{"compound": "MgSrZn", "space_group": "P-6m2, #187", "system": "point defect Cd_Zn, 1/12 substitution", "method": "MS1", "average DOS within approximately ±0.4 eV of the Fermi level [states/eV per atom]": 0.715}
{"compound": "FeRu2Sn3", "space_group": "Imma, #74", "method": "optB86b-vdW", "net spin moment [μB/atom]": 0.50}
{"compound": "Sn3Ti5", "space_group": "P6_3/mcm, #193", "system": "point defect Si_Ti (8-fold site), 1/20 substitution", "method": "DFT-r2SCAN", "lattice constant a [Å]": 8.061, "cell length c [Å]": 5.379, "average of the 8 shortest interatomic distances from the doping site [Å]": 2.777, "lattice volume change on a per-atom basis [%]": -0.330}
{"compound": "cubic Nb3Sn", "system": "point defect Li_Nb, 1/24 substitution", "method": "DFT-PBEsol", "average DOS within approximately ±0.4 eV of the Fermi level [states/eV per atom]": 0.992}